Computed values

Q: What does optB88-vdW//rev-vdW-DF2 give for the elementary step HCOOH* → HCOO* + H* on the Ru(0001) surface precovered by 1.9 chd nm⁻² (1.59 nm² cell, chd: 1,3-cyclohexadiene) (remark: the same calculation in rev-vdW-DF2 missed its lab check on clean surfaces' barriers; any barrier to entering the layer is left out)?
A: The TS energy vs. gas-phase reactant is -0.70 eV.

Task: estimate the rev-vdW-DF2 result for SiH2Cl2* → SiH2Cl* + Cl* on Si-terminated C54-TiSi2(111) with 5.9 I/nm² preadsorbed (1.36 nm² cell) (remark: this method missed its lab check on clean surfaces' barriers; the layer has a lower arrangement that the search missed; the surface itself rearranges; counts from the reactant's rearranged layer; the saddle is mainly another motion than the bond's breaking).
Answer: TS energy vs. gas-phase reactant 0.86 eV

Task: estimate the r2SCAN+rVV10//rev-vdW-DF2 result for *Co(CH2CHCH2)(CO)3 decomposition to *Co(CO)3 + *CH2CHCH2 over the Si-terminated (111) facet of CoSi2 already covered by 6.1 Co adatoms per nm² (1.49 nm² cell) (remark: the same calculation in rev-vdW-DF2 missed its lab check on clean surfaces' barriers; the barrier may be far too high, as the path may not begin at the reactant's lowest pose; may include the slab's own magnetism; a lower path, on which other bonds change too, may exist; only an estimate, as no saddle converged).
Answer: TS energy vs. gas-phase reactant -1.69 eV

Q: What does r2SCAN+rVV10//rev-vdW-DF2 give for the reaction RuH2(PF3)4* → RuH(PF3)4* + H* on Al-terminated RuAl(100) precovered with 4.3 C2H5 per nm² (1.61 nm² cell) (remark: the same calculation in rev-vdW-DF2 missed its lab check on clean surfaces' barriers; the program warned about an electronic state)?
A: The TS energy vs. gas-phase reactant is 0.67 eV.

Q: What does rev-vdW-DF2 give for the reaction Rh(cod)(Cp)* → Rh(Cp)* + cod* on Rh(111) precovered with 10.2 H per nm² (1.57 nm² cell, cod: 1,5-cyclooctadiene) (remark: this method missed its lab check on clean surfaces' barriers; any barrier to entering the layer is left out; DFT didn't follow the whole path)?
A: The TS energy vs. gas-phase reactant is 0.28 eV.

Task: estimate the RPBE//rev-vdW-DF2 result for *MoOCl4 → *MoCl4 + *O on NH*-precovered Mo(321), 10.8 NH* nm⁻² (1.11 nm² cell) (remark: the layer rearranges into a higher form than its reference, and a lower one may exist; only an estimate, as no saddle converged).
Answer: TS energy vs. gas-phase reactant -1.13 eV

Q: What does optB88-vdW//rev-vdW-DF2 give for the dissociation of adsorbed Si2H6 into adsorbed SiH3SiH2 and H on Ni/Si-terminated NiSi(010) (b < a < c setting) (remark: the same calculation in rev-vdW-DF2 missed its lab check; further bonds break past the saddle)?
A: The TS energy vs. gas-phase reactant is -1.13 eV.

Q: What does rev-vdW-DF2 give for the reaction CH3OH* → CH3O* + H* on Ir(111) precovered with 1.9 hfac per nm² (1.61 nm² cell, hfac: hexafluoroacetylacetonate) (remark: this method missed its lab check on clean surfaces' barriers; the barrier may be too high, as the path starts above the reactants' lowest state; any barrier to entering the layer is left out)?
A: The TS energy vs. gas-phase reactant is 0.11 eV.

Q: What does RPBE//rev-vdW-DF2 give for the reaction SiHCl3* → SiCl3* + H* on Si-terminated NbSi2(10-12) precovered with 13.7 Si per nm² (1.53 nm² cell) (remark: the layer has a lower arrangement that the search missed; the surface itself rearranges)?
A: The TS energy vs. gas-phase reactant is 1.05 eV.

Q: What does r2SCAN+rVV10//rev-vdW-DF2 give for SiCl4* dissociation into SiCl3* and Cl* on the Si-terminated (112) surface of tetragonal WSi2 with 12.1 preadsorbed O atoms per nm² (1.24 nm² cell) (remark: the same calculation in rev-vdW-DF2 missed its lab check on clean surfaces' barriers; the barrier may be too high, as the path starts above the reactants' lowest state; the surface itself rearranges; the layer rearranges into a higher form than its reference, and a lower one may exist; may include a further rebuilding of the surface; the barrier may be too low, as DFT didn't follow the whole path)?
A: The TS energy vs. gas-phase reactant is 1.58 eV.

Q: What does rev-vdW-DF2 give for the reaction AlH2(acac)* → AlH(acac)* + H* on Al-terminated NiAl(100) (acac: acetylacetonate) (remark: this method missed its lab check)?
A: The TS energy vs. gas-phase reactant is -3.35 eV.

Q: What does RPBE//rev-vdW-DF2 give for the splitting of surface-bound SiH3Cl into adsorbed SiH3 and one chlorine adatom on the silicon-terminated (10-12) face of TaSi2 precovered with 7.9 bromine atoms per square nanometer (1.53 nm² cell) (remark: the layer has a lower arrangement that the search missed; the surface itself rearranges; the layer rearranges into a higher form than its reference, and a lower one may exist; may include a further rebuilding of the surface)?
A: The TS energy vs. gas-phase reactant is 2.92 eV.

Q: What does r2SCAN+rVV10//rev-vdW-DF2 give for the reaction Co(CO)4* → Co(CO)3* + CO* on Co/Si-terminated CoSi(100) precovered with 6.8 Cl per nm² (1.17 nm² cell) (remark: the same calculation in rev-vdW-DF2 missed its lab check on clean surfaces' barriers; the surface itself rearranges; the layer rearranges into a higher form than its reference, and a lower one may exist; the slab's lower magnetic state isn't used)?
A: The TS energy vs. gas-phase reactant is -2.06 eV.